Computed values

When a substitutional germanium atom neighboring an interstitial nitrogen atom in diamond cubic Si (space group Fd3̄m) (charge +1, Cs symmetry, local vibrational mode: the highest of 2, mainly a stretch of Si-N) is calculated with RPBE at r2SCAN's lattice, the harmonic mode frequency ω (64-site supercell, Brillouin zone sampled at one point) is 850 1/cm.
We ran GGA-PBEsol on the band of the antisymmetric C-H stretch of CH3 bonded to C (2 modes per cell) at the reacting site after the step O-H* + Si(nPr)(OMe)3 → O-Si(nPr)(OMe)2* + MeOH on low-cristobalite SiO₂(101) (single-silanol coverage: 4.9 nm⁻²) (A_cell = 1.6 nm²) (remark: such values missed their lab check in r2SCAN+rVV10; the product may have lower forms) and found that its intensity-weighted centroid of the harmonic frequencies is 3021 1/cm.
When the band of the C-C stretch of CH3 bonded to C (mixed with the N-C stretch of CH3 bonded to N; the higher in wavenumber of 2 such; one mode per cell) at the reacting site after the step O-H* + Hf(NEtMe)4 → O-Hf(NEtMe)3* + HNEtMe on (2×1)-reconstructed Ge(100) surface with each dimer capped by one OH and one H and all OH on the same side of the row (A_cell = 1.3 nm²) is calculated with GGA-PBEsol (remark: the product may have lower forms), the ν̃_harm is 1030 1/cm.
We ran PBEsol at r2SCAN's lattice on C on Al's site next to C on O's site in alpha-Al2O3 (space group R-3c) (charge +3, C1 symmetry, local vibrational mode: the 2nd highest of 4, mainly a stretch of O-C) (remark: its lab check passed, but had no case like this; the structure may be metastable in r2SCAN) and found that its ν_harm is 1098 1/cm.
We ran RPBE at r2SCAN's lattice on aluminum on the lanthanum site in hexagonal La₂O₃ (charge 0, C3 but nearly C3v symmetry, local vibrational mode: the highest of 3, 2-fold degenerate) (remark: its lab check passed, but had no case like this) and found that its ν_harm is 655 1/cm.
When the band of the antisymmetric Al-N stretch of NH bonded to three Al (mixed with the skeletal bend at NH bonded to three Al; skeletal bend at Al bonded to three N and O; 9 modes per cell) on AlN(10-10), with one OH on each top Al and one H on each top N (0.9 nm² cell) is calculated with r2SCAN+rVV10, the intensity-weighted centroid of the harmonic frequencies is 655 1/cm and the harmonic vibrational frequency upon H-to-D isotopic substitution is 609 1/cm.
We ran GGA-PBEsol on the band of the antisymmetric Hf-O stretch of O bonded to three Hf (mixed with the skeletal bend at Hf bonded to seven O; the 3rd highest in wavenumber of 3 such; one mode per cell) at the reacting site after the step O-H* + HfCl4 → O-HfCl3* + HCl on HfO₂(001) (monoclinic, hydroxylated, 7.6 bridging OH/nm²) (A_cell = 1.1 nm²) (remark: such values missed their lab check in r2SCAN+rVV10; the product may have lower forms; less sure, as it couples to atoms that were held) and found that its ν̃_harm is 490 1/cm.
When the band of the rock of NH2 bonded to Si (the higher in wavenumber of 2 such; one mode per cell) at the reacting site after the step N-H* + SiMe3(NMe2) → N-SiMe2(NMe2)* + CH4 on β-phase Si₃N₄ (0001) surface with areal densities of 6.0 NH₂/nm² and 6.0 NH/nm² (A_cell = 1.5 nm²) is calculated with GGA-PBEsol (remark: such values missed their lab check in r2SCAN+rVV10; the product may have lower forms), the ν̃_harm is 877 1/cm.
When the band of the symmetric Hf-Cl stretch of Cl bonded to Hf (one mode per cell) at the reacting site after the step O-H* + HfCl4 → O-HfCl3* + HCl on hydroxylated bixbyite In2O3(111), with 3.4 bridging OH per nm² (1.8 nm² cell) is calculated with r2SCAN+rVV10 (remark: such values missed their lab check in r2SCAN+rVV10; the product may have lower forms; less sure, as it couples to atoms that were held), the ν̃_harm is 332 1/cm and the harmonic vibrational frequency upon H-to-D isotopic substitution is 327 1/cm.
We ran r²SCAN on C on Si's site next to Ge on Si's site in 4H-SiC (space group P63mc) (4H polytype, charge 0, Cs symmetry, local vibrational mode: the 3rd highest of 4, in a phonon gap) (remark: its lab check passed, but had no case like this) and found that its ν_harm is 686 1/cm and its ω_harm (¹²C → ¹³C at the defect's C) is 683 1/cm.
When gaseous Ga(O)H⁻ (doublet, anion of: hydridooxogallium) is calculated with ωB97X-D3(BJ), the harm. freq. (mode 1/3, ascending) is 513 1/cm, the harm. freq. (mode 2/3, ascending) is 810 1/cm and the harm. freq. (mode 3/3, ascending) is 1499 1/cm.
We ran PBEsol at r2SCAN's lattice on carbon on the oxygen site neighboring an interstitial hydrogen atom in Hf1 O4 Zr1 (space group Pc) (polar orthorhombic phase, Hf and Zr in alternate (001) planes, charge +1, at a 3-fold site of O, C1 symmetry, local vibrational mode: the 3rd highest of 4, a bend or wag of H across its bond to C) (remark: the structure may be metastable in r2SCAN) and found that its ν_harm is 836 1/cm.
We ran ωB97X-D3(BJ) on gaseous ZnH2 (name: zinc dihydride) and found that its harm. freq. (mode 1/4, ascending) is 656 1/cm, its harm. freq. (mode 2/4, ascending) is 656 1/cm, its harm. freq. (mode 3/4, ascending) is 1921 1/cm and its harm. freq. (mode 4/4, ascending) is 1934 1/cm.
We ran ωB97X-D3(BJ) on gaseous Pd(CO) (name: carbonylpalladium) and found that its harm. freq. (mode 1/4, ascending) is 261 1/cm, its harm. freq. (mode 2/4, ascending) is 263 1/cm, its harm. freq. (mode 3/4, ascending) is 455 1/cm and its harm. freq. (mode 4/4, ascending) is 2158 1/cm.
We ran HSE06 at r2SCAN's lattice on a nitrogen antisite on the oxygen site neighboring an oxygen-site vacancy in N2 O1 Si2 (space group Cmc2₁) (charge +1, Cs symmetry, local vibrational mode: the 2nd highest of 2, in a phonon gap) (remark: its lab check passed, but had no case like this; the structure may be metastable in r2SCAN; may lie within the host's longitudinal optical band) and found that its ν_harm is 802 1/cm.
We ran ωB97X-D3(BJ) on gaseous InBr2I⁺ (doublet, cation of: dibromoiodoindium) and found that its harm. freq. (mode 1/6, ascending) is 42 1/cm, its harm. freq. (mode 2/6, ascending) is 64 1/cm, its harm. freq. (mode 3/6, ascending) is 96 1/cm, its harm. freq. (mode 4/6, ascending) is 162 1/cm, its harm. freq. (mode 5/6, ascending) is 230 1/cm and its harm. freq. (mode 6/6, ascending) is 351 1/cm.
We ran HSE06 at r2SCAN's lattice on an arsenic antisite on the gallium site neighboring carbon on the arsenic site in zinc-blende GaAs (charge -1, C3v symmetry, local vibrational mode: the highest of 2, 2-fold degenerate) (remark: the cell may be too small) and found that its harmonic mode frequency ω (64-site supercell, Brillouin zone sampled at one point) is 545 1/cm.
When gaseous FeCl2⁺ (sextet, cation of: iron dichloride) is calculated with ωB97X-D3(BJ), the harm. freq. (mode 1/3, ascending) is 76 1/cm, the harm. freq. (mode 2/3, ascending) is 449 1/cm and the harm. freq. (mode 3/3, ascending) is 586 1/cm.
We ran RPBE at r2SCAN's lattice on nitrogen on the oxygen site neighboring an oxygen-site vacancy in Ga1 In1 O4 Zn1 (space group P2/m) (Ga and Zn ordered in rows, charge +1, Cs symmetry, local vibrational mode: the only one) (remark: its lab check passed, but had no case like this) and found that its ν_harm is 801 1/cm.
When gaseous WFCl (name: chlorofluorotungsten) is calculated with ωB97X-D3(BJ) (remark: a ground state's spin is unsure), the harm. freq. (mode 1/4, ascending) is 40 1/cm, the harm. freq. (mode 2/4, ascending) is 46 1/cm, the harm. freq. (mode 3/4, ascending) is 433 1/cm and the harm. freq. (mode 4/4, ascending) is 705 1/cm.
We ran ωB97X-D3(BJ) on gaseous CaI2⁻ (doublet, anion of: calcium diiodide) and found that its harm. freq. (mode 1/3, ascending) is 40 1/cm, its harm. freq. (mode 2/3, ascending) is 180 1/cm and its harm. freq. (mode 3/3, ascending) is 251 1/cm.
We ran HSE06 at r2SCAN's lattice on a silicon antisite on the hafnium site neighboring an interstitial hydrogen atom in Hf1 O4 Si1 (space group I4₁/amd) (charge +1, C1 symmetry, local vibrational mode: the 2nd highest of 3, a bend or wag of H across its bond to O) and found that its ν_harm is 1234 1/cm.